Calculations on Sr2PbAl3Ge3H3 (space group R3, rhombohedral) with r2SCAN yield an E_form of -0.4 eV atom⁻¹.

With SevenNet-l3i5 (machine-learned potential), we obtain for Ca6As2I2ClBr3 (space group P-4m2, tetragonal) an E_form of -1.7 eV atom⁻¹.

Calculations on the (100) surface of Fe3Co2Ni (space group Cmmm) (5.7 Å film) with PBEsol yield a specific surface energy of 2.6 J/m2.

With optB88-vdW, we obtain for KNaH2(110) (space group P4/mmm, tetragonal) (10.3 Å slab) a calculated Eg (direct) of 3.140 eV.

Calculations on InScO3 (space group R32, rhombohedral) with SCAN (remark: doubtful: it includes the strain energy of another functional's geometry) yield an E_form of -2.9 eV atom⁻¹.

Calculations on GaInAsSb (space group P3m1) with PBEsol yield a volume of 28 Å3/atom.

Calculations on Ga5P4As(11-20) (space group R3m, rhombohedral) (5.8 Å slab) with PBEsol yield an electron affinity χ of 5.0 eV.

With LDA, we obtain for NbCrN (space group P4/nmm, tetragonal) a density of states within about 0.4 eV of the Fermi energy of 0.405 states/eV per atom.

With GFN1-xTB (tight binding), we obtain for As substituting for Si (site 1 of 3) in SnGe6Si3 (space group Cm) (1 in 9) a calculated largest energy gap near the Fermi level of 0.217 eV and a calculated E_LUMO − E_HOMO of 0.000 eV.

Calculations on In_Al (site 3 of 5) in NiCuAl5 (space group R3m, rhombohedral) (1 out of 20) with r²SCAN+SOC (remark: doubtful: it includes the strain energy of another functional's geometry) yield a substitution energy E_sub of 1.0 eV.

Calculations on Na2TaNbO6(11-20) (space group R-3, rhombohedral) (5.5 Å slab) with PBE (remark: doubtful: it includes the strain energy of another functional's geometry) yield a specific surface energy of 0.7 J/m2.

Calculations on ScVSi2(100) (space group Pmn21, orthorhombic) (3.6 Å slab) with TPSS yield a calculated band gap of 0.0 eV.

Calculations on Hf3ZrN4 (space group Pm-3m, cubic) with WC (remark: doubtful: it includes the strain energy of another functional's geometry) yield a ΔH_mix relative to ZrN (Fm-3m) and HfN (Fm-3m) of -1.773 meV/atom.

Calculations on BaPbTiSnO6 (space group F-43m, cubic) with LDA yield a conduction-band effective mass of 0.44 mₑ.

With revPBE+D3(BJ), we obtain for a neutral Al interstitial in wurtzite AlN (space group P63mc) (48-atom cell) a total spin magnetic moment of the cell of 0.998 μ_B and a largest on-site spin moment of 0.160 μ_B.

With PBEsol, we obtain for Co_Ni in PdNiGe (space group P4/nmm, tetragonal) (with 12.5% cobalt) a lattice parameter a of 3.578 angstrom, a length of lattice vector c of 6.221 angstrom, an avg. dopant–NN distance (8 neighbors) of 2.432 angstrom and a change in cell volume per atom of -0.135 %.

With LDA (VWN), we obtain for SrAu2O4 (space group I41/a, tetragonal) a calculated band gap of 1.6 eV.

Measurements on CeAs (Fm-3m) find a = 6.06 Å (NaCl type (B1)). With PBEsol, we obtain for NaCl-type cerium monoarsenide a lattice parameter a of 5.879 angstrom.

With r²SCAN+rVV10, we obtain for TiMoS2Te2 (space group P-6m2, hexagonal) (remark: doubtful) a density of states within about 0.4 eV of the Fermi energy of 0.563 states/eV per atom.

Calculations on YAlSc4In2N8 (space group C2/m, monoclinic) with TPSS (remark: doubtful: it includes the strain energy of another functional's geometry) yield a ΔH_mix relative to YSc2InN4 (P2/m) and AlSc2InN4 (P2/m) of 29.03 meV/atom.

Calculations on Br_Si^{0} in Sr4SiIBr3 (space group P-43m, cubic) (36 atoms per supercell, pure elements as reference) with MACE-MPA-0+D3(BJ) (machine-learned potential) yield a ΔEf of -2.4 eV.

With HSE06, we obtain for AlVC2 (space group P63mc, hexagonal) a calculated largest energy gap near the Fermi level of 1.126 eV and a calculated E_LUMO − E_HOMO of 1.126 eV.

With PBE+D3(BJ), we obtain for BiVP2Br2 (space group Pm, monoclinic) a density of states within about 0.4 eV of the Fermi energy of 0.403 states/eV per atom, a spin polarization near EF of 25.51 % and a largest on-site spin moment of 0.238 μ_B.

With PBE, we obtain for Zn2Ge2As3P (space group C2, monoclinic) an E_form of -0.2 eV atom⁻¹.

Calculations on Va_Sb^{0} (site 2 of 3) in BiSb3Te6 (space group Cm, monoclinic) (30 atoms per supercell, pure elements as reference) with PET-OMAD-S+D3(BJ) (machine-learned potential) yield a ΔEf of 1.3 eV.

Calculations on Zr3Pd4Si2 (space group P-62m) with PBE yield a density of states within about 0.4 eV of the Fermi energy of 0.570 states/eV per atom.

Calculations on Va_Al^{0} (site 3 of 5) in TiCuAl4 (space group Cmmm, orthorhombic) (24 atoms per supercell, pure elements as reference) with r2SCAN yield a ΔEf of 0.7 eV.

With PBEsol, we obtain for the (010) surface of Ni2GeSi (space group Pmc21) (5.7 Å film) a specific surface energy of 2.2 J/m2.

Calculations on Tl_Rb in CsRbSb2O6 (space group Fm-3m, cubic) (1 out of 4) with LDA (remark: doubtful) yield a density of states within about 0.4 eV of the Fermi energy of 0.164 states/eV per atom.

With LDA, we obtain for the (11-20) surface of PbCdTe2 (space group R-3m) (8.8 Å film) (remark: doubtful: it includes the strain energy of another functional's geometry) a specific surface energy of 0.4 J/m2.

Calculations on TaNbC2(100) (space group C2/m, monoclinic) (15.7 Å slab) with PBEsol yield a density of states within about 0.2 eV of the Fermi energy of 0.388 states/eV per atom.

Calculations on Al substituting for Bi in BiBa3N (space group P63/mmc) (16.7% Al) with HSEsol yield a total spin magnetic moment of the cell of 2 μ_B and a largest on-site spin moment of 0.156 μ_B.